diamond cubic Si [Fd-3m], Se on Si's site next to interstitial Ni, charge +1, spin 1/2, about Cs symmetry, nucleus: Si with 3 Si at 2.33 to 2.34 Å and 1 Se at 2.49 Å, with the most spin | r2SCAN on HSE06 geometries (remark: probably depends on the cell's size; the isotropic part lacks core polarization) | isotropic ²⁹Si hyperfine coupling a -42.0 MHz | axial ²⁹Si hyperfine coupling b (A∥ = a + 2b) -15.7 MHz
cubic Y2O3 [Ia-3], Si on Y's site next to Zr on Y's site, charge -2, C1 symmetry | r²SCAN | mean distance from Si to 2 O neighbours (for the defect's Si) 1.783 Å | net spin moment 0 μB
bare Ge(100), with buckled dimers (p(2×2)), reaction Ti(NMe2)3* → Ti(NMe2)2* + NMe2* (further dissociation; following Ti(NMe2)4 → Ti(NMe2)3* + NMe2*; the grafted Ti is bonded to one Ge of the surface), 1.28 nm² cell | transition-state theory on HSE06-D3(BJ)//r2SCAN+rVV10 (remark: not checked against measurements; the reference surface isn't in its lowest form) | log10 of the rate constant of crossing the barrier in s⁻¹ (100 °C) -29.7 | log10 of the rate constant of crossing the barrier in s⁻¹ (200 °C) -20.6 | log10 of the rate constant of crossing the barrier in s⁻¹ (300 °C) -14.8 | log10 of the rate constant of crossing the barrier in s⁻¹ (400 °C) -10.6
shorted metal-ferroelectric-metal structure of Pca2_1 ZrO₂(001) with Ti-terminated TiN(111) as top and bottom electrodes, 8 cation planes thick, rock-salt TiN strained to fit the film, abrupt single-domain model, polarization counted from cubic fluorite, with 1/2 O added and 1/2 H added for each outermost cation at its top interface, at the bottom electrode | RPBE on r2SCAN+rVV10 geometries (remark: the same calculation in r2SCAN+rVV10 missed its lab check; a band edge is near the Fermi level in r2SCAN+rVV10, so carriers may spill into the film; electrons in the film probably pin an interface's barrier; includes any change in the interface's bonding) | change in the electron barrier on polarization switching (pointing away from the electrode minus toward it) 0.56 eV
amorphous Ga2O3, Ga atom (bonded to 4 O; 3.20 Å from the defect) at an O vacancy holding one H (charge -1; as H on metal; the missing O was bonded to 3 Ga; nearest metals Ga at 1.6 Å, Ga at 1.9 Å, Ga at 2.1 Å, Ga at 3.2 Å and Ga at 3.4 Å) | HSE06 on r2SCAN geometries (remark: such values missed their lab check; a learned potential made the glass; metals trap two of the electrons) | quadrupole coupling C_Q of ⁷¹Ga 11.6 MHz
VN [P6̄m2, No. 187], interstitial Rh diffusion | PBEsol on r2SCAN geometries (remark: not checked against measurements) | migration barrier (in all three dimensions) 0.93 eV | solution energy at the highest saddle (against bulk Rh) 13.41 eV
a-GaZnO (Ga:Zn = 1:5), Zn atom (neighbours O at 1.93, 1.95 and 2.03 Å; H at 1.64 Å; nearest metal Zn at 2.58 Å; 1.64 Å from the defect) at interstitial H (charge -1; as H on metal; nearest metals Zn at 1.6 Å, Zn at 1.7 Å, Zn at 3.1 Å, Zn at 3.5 Å and Ga at 3.5 Å) | r2SCAN ΔSCF (remark: not checked against measurements; a learned potential made the glass; usually not the lowest form at this charge; includes a lasting rearrangement of the glass; without the cell's charged background, about 0.2 eV higher per unit of positive charge) | core-level Zn 2p binding-energy shift (relative to its element's mean in the defect-free film) 0.03 eV
HfZrO4 [Pc], Al on Zr's site next to interstitial H, net spin 1 μB at charge -1 and 0 μB at charge -2, in a metastable form at charge -1 | r²SCAN (remark: one charge is never the lowest (negative U); such energies were too low in their lab check) | vertical emission energy if radiative (electron capture at charge -1) 0.42 eV | vertical photoionization energy (electron release from charge -2) 4.30 eV